First-principles data

the magnesium hafnium titanium nitride Mg3Hf2TiN6 [C2/m] was studied in hybrid DFT (HSE06), where its computed minimum direct band gap equals 1.97 eV, its computed Eg^SOC equals 1.73 eV and its computed Eg^dir (with SOC) equals 1.94 eV.
the cesium gadolinium sulfide CsGdS4 [P4/nbm] was studied in r2SCAN+rVV10, where its 5p-projected electron count per Cs site in the occupied bands equals 6.0, its normalized first moment of the occupied Cs 5p projected density of states about the VBM equals -8.89 eV, its 5d-projected electron count per Gd site in the occupied bands equals 1.9, its 4f-projected electron count per Gd site in the occupied bands equals 7.1, its normalized first moment of the occupied Gd 4f projected density of states about the VBM equals -4.92 eV and its 3p-projected electron count per S site in the occupied bands equals 4.5.
NaCo2(SO3)2(OH)·H2O [P-1] was studied in r2SCAN+U+rVV10, where its 3d-projected electron count per Co site in the occupied bands equals 7.2, its normalized first moment of the occupied Co 3d projected density of states about the VBM equals -2.51 eV, its 1s-projected electron count per H site in the occupied bands equals 0.3, its normalized first moment of the occupied H 1s projected density of states about the VBM equals -7.75 eV, its 3p-projected electron count per S site in the occupied bands equals 2.1 and its normalized first moment of the occupied S 3p projected density of states about the VBM equals -5.63 eV.
Zr7Co2Rh2 intermetallic [Imm2] was studied in DFT (r2SCAN), where its Fermi-level density of states equals 0.81 per eV per atom.